First-principles data

r2SCAN+rVV10 run on cation-anion co-doped bulk Al0.75Sc0.25N in the graphite-like hexagonal phase (sheets held planar, Zn replacing 8.33% of cations and O replacing 8.33% of anions), zero pressure, one Al32Sc12Zn4N44O4 SQS (remark: not checked against measurements) finished: relative energy with respect to the wurtzite phase = 131.8 meV per formula unit
PBEsol run on zinc blende GaN with Be on 8.33% of the cation sites and O on 8.33% of the anion sites, stress-free, one quasi-random Ga44Be4N44O4 cell (remark: not checked against measurements) finished: relative energy with respect to the wurtzite phase = 5.4 meV per formula unit
r2SCAN+rVV10 run on zinc blende AlN with Be on 12.5% of the cation sites and Si on 12.5% of the cation sites, stress-free, one quasi-random Al36Be6Si6N48 cell (remark: not checked against measurements) finished: relative energy with respect to the wurtzite phase = 5.0 meV per formula unit
LDA run on AlN in the flat-layer P6_3/mmc-type hexagonal structure (planarity imposed), with Zn on 8.33% and V on 4.17% of cation sites, zero pressure, one Al42Zn4V2N48 SQS (remark: not checked against measurements) finished: relative energy with respect to the wurtzite phase = 177.7 meV per formula unit
r2SCAN run on AlN in the flat-layer P6_3/mmc-type hexagonal structure (planarity imposed), with Mg on 25% and Si on 25% of cation sites, zero pressure, one Al24Mg12Si12N48 SQS (remark: not checked against measurements) finished: relative energy with respect to the wurtzite phase = 278.7 meV per formula unit
r2SCAN run on NaCl-type GaN with Y substituting 8.33% of the cations, zero pressure, one Ga44Y4N48 SQS (remark: the same calculation in r2SCAN+rVV10 missed its lab check) finished: relative energy with respect to the wurtzite phase = 800.3 meV per formula unit
r2SCAN+rVV10 run on layered hexagonal (held flat) AlN with Ga on 83.3% of the cation sites, stress-free, one quasi-random Ga40Al8N48 cell (remark: not checked against measurements) finished: relative energy with respect to the wurtzite phase = 463.3 meV per formula unit
PBEsol run on La-substituted Al0.67Sc0.33N in the zinc blende structure, with a La cation site fraction of 2.08%, zero pressure, one Al31Sc16LaN48 SQS (remark: not checked against measurements) finished: relative energy with respect to the wurtzite phase = 109.7 meV per formula unit
r2SCAN run on Ga-substituted Al0.67Sc0.33N in the zinc blende structure, with a Ga cation site fraction of 50%, zero pressure, one Ga24Sc16Al8N48 SQS (remark: not checked against measurements) finished: relative energy with respect to the wurtzite phase = 67.8 meV per formula unit
PBEsol run on layered hexagonal (held flat) AlN with Ca on 8.33% of the cation sites and V on 4.17% of the cation sites, stress-free, one quasi-random Al42Ca4V2N48 cell (remark: not checked against measurements) finished: relative energy with respect to the wurtzite phase = 148.9 meV per formula unit
HSE06 on r2SCAN+rVV10 geometries run on planar-constrained hexagonal h-AlN with 50% of the cations replaced by Er, zero pressure, one Al24Er24N48 SQS (remark: not checked against measurements) finished: relative energy with respect to the wurtzite phase = 140.9 meV per formula unit
LDA run on Al0.75Sc0.25N in the flat-layer P6_3/mmc-type hexagonal structure (planarity imposed), with Ca on 4.17% and Zr on 4.17% of cation sites, zero pressure, one Al32Sc12Zr2Ca2N48 SQS (remark: not checked against measurements) finished: relative energy with respect to the wurtzite phase = 53.8 meV per formula unit
PBEsol run on layered hexagonal GaN (layers constrained to be planar) with 33.3% of all cations replaced by Sc, exclusively in alternate basal planes, no applied stress or strain, modeled with a Ga32Sc16N48 cell (remark: not checked against measurements) finished: relative energy with respect to the wurtzite phase = 197.9 meV per formula unit
r2SCAN run on zinc blende GaN co-doped with 25% Ca and 12.5% Ta on the cation sites, zero pressure, one Ga30Ca12Ta6N48 SQS (remark: not checked against measurements) finished: relative energy with respect to the wurtzite phase = 43.2 meV per formula unit
HSE06 on r2SCAN+rVV10 geometries run on AlN in the flat-layer P6_3/mmc-type hexagonal structure (planarity imposed), with Ca on 25% and Ta on 12.5% of cation sites, zero pressure, one Al30Ca12Ta6N48 SQS (remark: not checked against measurements) finished: relative energy with respect to the wurtzite phase = 159.1 meV per formula unit
r2SCAN run on Al0.75Sc0.25N in the NaCl (B1) structure with 12.5% hafnium on the metal sites and compensating metal vacancies on 4.17% of them, zero pressure, one Al28Sc12Hf6N48 SQS (remark: the same calculation in r2SCAN+rVV10 missed its lab check) finished: relative energy with respect to the wurtzite phase = 95.8 meV per formula unit
r2SCAN+rVV10 run on cation-anion co-doped bulk AlN in the graphite-like hexagonal phase (sheets held planar, Zn replacing 2.08% of cations and O replacing 2.08% of anions), zero pressure, one Al47ZnN47O SQS (remark: not checked against measurements) finished: relative energy with respect to the wurtzite phase = 219.5 meV per formula unit
LDA run on NaCl-type GaN with Lu substituting 8.33% of the cations, zero pressure, one Ga44Lu4N48 SQS (remark: the same calculation in r2SCAN+rVV10 missed its lab check) finished: relative energy with respect to the wurtzite phase = 728.3 meV per formula unit
PBEsol run on planar-constrained hexagonal h-ZnO with 4.17% of the cations replaced by Cd, zero pressure, one Zn46Cd2O48 SQS (remark: not checked against measurements) finished: relative energy with respect to the wurtzite phase = 120.7 meV per formula unit
LDA run on NaCl-type Al0.83Sc0.17N with In substituting 16.7% of the cations, zero pressure, one Al32Sc8In8N48 SQS (remark: the same calculation in r2SCAN+rVV10 missed its lab check) finished: relative energy with respect to the wurtzite phase = 228.1 meV per formula unit
r2SCAN+rVV10 run on In-substituted Al0.67Sc0.33N in the zinc blende structure, with an In cation site fraction of 4.17%, zero pressure, one Al30Sc16In2N48 SQS (remark: not checked against measurements) finished: relative energy with respect to the wurtzite phase = 100.2 meV per formula unit
LDA run on NaCl-type AlN with In substituting 25% of the cations, zero pressure, one Al36In12N48 SQS (remark: the same calculation in r2SCAN+rVV10 missed its lab check) finished: relative energy with respect to the wurtzite phase = 352.1 meV per formula unit
LDA run on NaCl-type GaN with Sc substituting 25% of the cations, zero pressure, one Ga36Sc12N48 SQS (remark: the same calculation in r2SCAN+rVV10 missed its lab check) finished: relative energy with respect to the wurtzite phase = 443.6 meV per formula unit
HSE06 on r2SCAN+rVV10 geometries run on rock salt GaN with Dy on 33.3% of the cation sites, stress-free, one quasi-random Ga32Dy16N48 cell (remark: the same calculation in r2SCAN+rVV10 missed its lab check) finished: relative energy with respect to the wurtzite phase = 479.5 meV per formula unit